compound & symmetry & system & theory & remark & result \\
\hline
ordered GaP$_{0.5}$Sb$_{0.5}$ & - & (010)-oriented film, about 7 Å thick ({11-20} on the underlying hexagonal axes), with In for the outermost Ga & MGGAC & - & work function 4.4 eV \\
Al$_{3}$In$_{2}$NAs$_{3}$Sb & Cm & - & GGA-PBEsol & - & volume 22 Å³ per atom \\
hexagonal WO$_{3}$ & P6$_{3}$/mcm & neutral O monovacancy (next to 1 W), 24-atom cell & r2SCAN meta-GGA & - & largest shift of a host atom 0.610 Å \\
SnZnO$_{2}$ & Pm & (010) slab, 8.5 Å film & HSE06 hybrid DFT & - & electron affinity 2.9 eV \\
PbHg$_{4}$Se$_{5}$ & Imm2 & (100) slab, 6.6 Å film & PET-MAD-S 1.6 (machine-learned potential) & - & surface energy 0.2 J/m² \\
Cu$_{4}$Al$_{4}$Te$_{3}$SeS$_{4}$ & P1 & - & r2SCAN meta-GGA & - & volume 22 Å³ per atom \\
LaSc$_{3}$Al$_{8}$ & Cm & neutral Al monovacancy (site 4 of 4), 36-atom cell & HSE03+SOC & - & density of states within about 0.4 eV of the Fermi level 0.527 states/eV per atom \\
TiPt$_{4}$S$_{3}$Se$_{7}$ & P3m1 & neutral Se monovacancy (site 1 of 7), 45-atom cell & HSE06+D3(BJ) & doubtful: the average over energy may be far from the value at the Fermi level itself, and can even change the other way & density of states within about 0.4 eV of the Fermi level 0.162 states/eV per atom \\
PdCu$_{6}$Zn & P$\bar{6}$m2 & - & r2SCAN meta-GGA & - & density of states within about 0.4 eV of the Fermi level 0.313 states/eV per atom \\
ordered Sn$_{0.25}$Ge$_{0.3125}$Si$_{0.4375}$ & Cm & substitutional C impurity at the Si site (site 1 of 7), 1 in 14 & HSE12 & - & density of states within about 0.4 eV of the Fermi level 0.025 states/eV per atom \\
TiBi$_{2}$ & Fddd & (010) slab, 7.6 Å film & GGA-PBEsol & - & work function 4.1 eV \\
Zr3N & R-3c & neutral N vacancy, 32-atom cell, N-rich & MS0 & doubtful: it includes the strain energy of another functional's geometry & defect formation energy 3.9 eV \\
Cs$_{4}$CrSeS$_{3}$ & Cm & - & HSE06 hybrid DFT & - & net moment 0.2 μB per atom \\
Nb$_{2}$Te & P4/nmm & - & r2SCAN+D3(BJ)-ATM & - & volume 22 Å³ per atom \\
ScPd$_{2}$Cu & I4/mmm & - & MACE-MPA-0 (machine-learned potential) & - & elastic constant C44 67.14 GPa; Poisson's ratio (Hill average) 0.329; longitudinal speed of sound in a polycrystal 4.800 km/s; transverse speed of sound in a polycrystal 2.424 km/s; elastic Debye temperature 323.0 K \\
LaPt$_{2}$ZnSi & P4/nmm & (100) slab, 6.3 Å film & rev-vdW-DF2 & - & work function 3.9 eV \\